compound & system & theory & remark & energy of the molecule beside the bond before it reacts (relative to the free gas and the empty glass) [eV] \\
\hline
amorphous ZnSnO3 network & reaction Zn-O + H2O → Zn-OH + H-O of one molecule with one Zn-O bond, at one 2.06 Å bond picked as typical, with the attacked Zn bonded to 4 O, and the leaving O to 3 Zn and 1 Sn at angles of 86°, 109° and 118° to the bond & r2SCAN+rVV10 & not checked against measurements; a learned potential made the glass; other bonds change too; the search is unsure in glasses with a metal & 0.64 \\
fluorosilicate glass (SiOF) with 7% F (modelled as Si36F8O68) & reaction Si-O + H2S → Si-SH + H-O of one molecule with one Si-O bond, at one 1.59 Å bond picked as typical, with the attacked Si bonded to 1 F and 3 O, and the leaving O to 2 Si at an angle of 153° to the bond & r2SCAN+rVV10 & not checked against measurements; the glass is a bond-switching model & -0.31 \\
amorphous SiOₓ with x = 1.75 (modelled as Si40O70) & reaction Si-Si + HBr → Si-Br + H-Si of one molecule with one Si-Si bond, at one 2.35 Å bond picked as typical, with the attacked Si bonded to 3 O and 1 Si, and the leaving Si to 3 O and 1 Si at angles of 106°, 109° and 117° to the bond & r2SCAN+rVV10 & not checked against measurements; the glass is a bond-switching model & -0.15 \\
amorphous TiSi2O6 network & reaction Si-O + NH3 → Si-NH2 + H-O of one molecule with one Si-O bond, at one 1.64 Å bond picked for a low transition state, with the attacked Si bonded to 4 O, and the leaving O to 1 Si and 1 Ti at an angle of 140° to the bond & rev-vdW-DF2 on r2SCAN+rVV10 geometries & not checked against measurements; a learned potential made the glass; other bonds change too; the search is unsure in glasses with a metal & -1.09 \\
amorphous Si:H at 10 at.% H concentration (cell composition H12Si108) & reaction Si-H + HCl → Si-Cl + H2 of one molecule with one Si-H bond, at one 1.49 Å bond picked for a low transition state, with the attacked Si bonded to H at 1.49, Si at 2.34, Si at 2.36 and Si at 2.37 Å, and the leaving H to 1 Si & r2SCAN+rVV10 & not checked against measurements; a learned potential made the glass; some cells of the glass have a lower form & -0.43 \\
amorphous Si4O5N2 network & reaction Si-O + H2 → Si-H + H-O of one molecule with one Si-O bond, at one 1.63 Å bond picked as typical, with the attacked Si bonded to 2 O and 2 N, and the leaving O to 2 Si at an angle of 152° to the bond & r2SCAN on r2SCAN+rVV10 geometries & not checked against measurements; a learned potential made the glass & -0.05 \\
amorphous SiO2 (densified) & reaction Si-O + H2 → Si-H + H-O of one molecule with one Si-O bond, at one 1.61 Å bond picked as typical, with the attacked Si bonded to 4 O, and the leaving O to 2 Si at an angle of 142° to the bond & PBE0-D3(BJ) on r2SCAN+rVV10 geometries & not checked against measurements; the glass is a bond-switching model & 0.03 \\
hydrogenated amorphous SiC with 42 atomic percent hydrogen (simulated as Si40C44H60) & reaction Si-C + HBr → Si-Br + H-C of one molecule with one Si-C bond, at one 1.92 Å bond picked as typical, with the attacked Si bonded to 4 C, and the leaving C to 2 H and 2 Si at angles of 103°, 109° and 120° to the bond & r2SCAN on r2SCAN+rVV10 geometries & not checked against measurements; the glass is a bond-switching model & 3.49 \\
amorphous Na2Si2O5 network & reaction Na-O + H2 → Na-H + H-O of one molecule with one Na-O bond, at one 2.34 Å bond picked for a low transition state and for a low product, with the attacked Na bonded to 4 O, and the leaving O to 1 Si and 3 Na at angles of 101°, 104° and 135° to the bond & PBE0-D3(BJ) on r2SCAN+rVV10 geometries & not checked against measurements; a learned potential made the glass; the search is unsure in glasses with a metal & -0.17 \\
amorphous SnO2 network & reaction Sn-O + H2 → Sn-H + H-O of one molecule with one Sn-O bond, at one 2.05 Å bond picked for a low transition state, with the attacked Sn bonded to 5 O, and the leaving O to 3 Sn at angles of 102° and 131° to the bond & r2SCAN on r2SCAN+rVV10 geometries & not checked against measurements; a learned potential made the glass; other bonds change too; the search is unsure in glasses with a metal & 0.46 \\
amorphous silicon nitride with excess silicon and 13 at.% incorporated H (SiN:H, simulated as Si52N56H16) & reaction Si-H + NH3 → Si-NH2 + H2 of one molecule with one Si-H bond, at one 1.48 Å bond picked for a low transition state, with the attacked Si bonded to 1 H and 3 N, and the leaving H to 1 Si & r2SCAN+rVV10 & not checked against measurements; the glass is a bond-switching model; other bonds change too & -0.59 \\
amorphous GeSe network & reaction Ge-Se + HCl → Ge-Cl + H-Se of one molecule with one Ge-Se bond, at one 2.4 Å bond picked as typical, with the attacked Ge bonded to 4 Se, and the leaving Se to 2 Ge at an angle of 98° to the bond & r2SCAN+rVV10 & not checked against measurements; a learned potential made the glass & 0.12 \\
amorphous Si2N2O network & reaction Si-N + H2S → Si-SH + H-N of one molecule with one Si-N bond, at one 1.72 Å bond picked for a low transition state, with the attacked Si bonded to 1 O and 3 N, and the leaving N to 3 Si at angles of 87° and 122° to the bond & r2SCAN on r2SCAN+rVV10 geometries & not checked against measurements; a learned potential made the glass & 0.75 \\
organosilicate glass (SiCOH) with 25% of its bridges as Si-CH2-Si (Si32C16O48H32 model) & reaction Si-C + H2S → Si-SH + H-C of one molecule with one Si-C bond, at one 1.87 Å bond picked for a low transition state, with the attacked Si bonded to 2 O and 2 C, and the leaving C to 2 H and 2 Si at angles of 109°, 110° and 111° to the bond & rev-vdW-DF2 on r2SCAN+rVV10 geometries & not checked against measurements; the glass is a bond-switching model & -0.57 \\
amorphous ZrSiO4 network & reaction Si-O + H2 → Si-H + H-O of one molecule with one Si-O bond, at one 1.59 Å bond picked for a low transition state, with the attacked Si bonded to 4 O, and the leaving O to 1 Si and 1 Zr at an angle of 126° to the bond & r2SCAN on r2SCAN+rVV10 geometries & not checked against measurements; a learned potential made the glass; the search is unsure in glasses with a metal & 0.18 \\
phosphosilicate glass with one P to eight Si (modelled as Si32P4O74) & reaction P-O + HBr → P-Br + H-O of one molecule with one P-O bond, at one 1.58 Å bond picked for a low transition state and for a low product, with the attacked P bonded to 4 O, and the leaving O to 1 P and 1 Si at an angle of 143° to the bond & rev-vdW-DF2 on r2SCAN+rVV10 geometries & not checked against measurements; the glass is a bond-switching model & 0.23 \\